Calculated properties

- Sr₂HfZrO₆ (P4/mmm, #123): DFT (PBEsol) lattice parameter along the a axis 5.819 Å, unit cell dimension c 4.114 Å, crystallographic density Dx 6.447 g cm⁻³, average distance from each atom to its closest neighbor 2.223 Å, minimum first-shell distance around Hf 2.047 Å, longest Hf–neighbour distance in the first coordination sphere 2.057 Å
- Rb₄NiBi₂ (C222₁, #20): DFT (PBE) lattice parameter along the a axis 6.292 Å, lattice parameter b 11.19 Å, unit cell dimension c 17.79 Å
- SnSi₇ (R3m, #160): DFT (PBEsol) lattice parameter along the a axis 3.932 Å, unit cell dimension c 38.73 Å, crystallographic density Dx 3.029 g cm⁻³, average distance from each atom to its closest neighbor 2.373 Å
- Bi2Te3 (R-3m): PBE+D3(BJ) lattice parameter along the a axis 4.387 Å, unit cell dimension c 30.28 Å, crystallographic density Dx 7.904 g cm⁻³, average distance from each atom to its closest neighbor 3.104 Å [measured: a = 4.383, c = 30.487 Å (tetradymite, 298 K), density 7.7 g/cm³ (300 K)]
- Pd₄Al₃Ge (R3, #146): DFT (r2SCAN) lattice parameter along the a axis 6.924 Å, unit cell dimension c 8.429 Å, crystallographic density Dx 8.247 g cm⁻³, average distance from each atom to its closest neighbor 2.561 Å
- Gd3Ag2Cd6 (Im-3m): PBE+U lattice parameter along the a axis 10.22 Å
- manganese silicon nitride (Cm, #8), uniaxially strained by -3% along [001]: DFT (PBEsol) lattice parameter along the a axis 4.961 Å, lattice parameter b 2.848 Å, unit cell dimension c 5.264 Å, crystallographic density Dx 4.959 g cm⁻³, average distance from each atom to its closest neighbor 1.762 Å, minimum first-shell distance around Si 1.690 Å [measured: unstrained MnSiN2 (β-NaFeO2 type, Pna21): density 4.22 g/cm³ (directly measured, not X-ray)]
- In₃GaSb₄ (Cm, #8), (001) in-plane biaxial strain of -1.5%: DFT (PBE) lattice parameter along the a axis 15.09 Å, lattice parameter b 4.559 Å, unit cell dimension c 8.077 Å, crystallographic density Dx 5.460 g cm⁻³, average distance from each atom to its closest neighbor 2.769 Å, minimum first-shell distance around Sb 2.678 Å
- Ruddlesden–Popper Ba₃Zr₂O₇: DFT (PBEsol) lattice parameter along the a axis 4.183 Å, unit cell dimension c 21.72 Å, crystallographic density Dx 6.172 g cm⁻³, average distance from each atom to its closest neighbor 2.252 Å
- Y₁₀Ge₃Si₃ (P-62m, #189), uniaxially strained by -2.25% along [0001]: DFT (PBE) lattice parameter along the a axis 8.511 Å, unit cell dimension c 6.261 Å, crystallographic density Dx 5.036 g cm⁻³, average distance from each atom to its closest neighbor 2.953 Å, minimum first-shell distance around Ge 2.923 Å, longest Ge–neighbour distance in the first coordination sphere 3.624 Å
- WMo₃S₈ (Imm2, #44): PBE+D3(BJ) lattice parameter along the a axis 3.150 Å, lattice parameter b 24.16 Å, unit cell dimension c 5.456 Å, crystallographic density Dx 5.823 g cm⁻³, average distance from each atom to its closest neighbor 2.400 Å, minimum first-shell distance around Mo 2.399 Å
- Pt (Fm-3m): DFT (PBEsol) lattice parameter along the a axis 3.916 Å, crystallographic density Dx 21.58 g cm⁻³, average distance from each atom to its closest neighbor 2.769 Å [measured: a = 3.924 Å (fcc, 298 K), density 21.45 g/cm³ (native platinum)]
- CdCoCl4 (C2/m), -1.2% biaxial strain in the (100) plane: rev-vdW-DF2 lattice parameter along the a axis 11.69 Å, lattice parameter b 3.616 Å, unit cell dimension c 6.404 Å, crystallographic density Dx 3.911 g cm⁻³, average distance from each atom to its closest neighbor 2.471 Å, minimum first-shell distance around Co 2.438 Å
- BaNi2PAs (I4mm): DFT (PBEsol) lattice parameter along the a axis 3.961 Å, unit cell dimension c 11.89 Å, crystallographic density Dx 6.421 g cm⁻³, average distance from each atom to its closest neighbor 2.472 Å, minimum first-shell distance around Ni 2.224 Å, longest Ni–neighbour distance in the first coordination sphere 2.333 Å
- AuCu₃Sn₄ (P2/m, #10), P = 4.5 GPa: DFT (PBE) lattice parameter along the a axis 5.136 Å, lattice parameter b 4.181 Å, unit cell dimension c 7.250 Å, crystallographic density Dx 9.198 g cm⁻³, average distance from each atom to its closest neighbor 2.617 Å, minimum first-shell distance around Sn 2.637 Å
- TiWRu₂ (P4/mmm, #123): DFT (PBEsol) lattice parameter along the a axis 2.949 Å, unit cell dimension c 6.582 Å, crystallographic density Dx 12.58 g cm⁻³, average distance from each atom to its closest neighbor 2.623 Å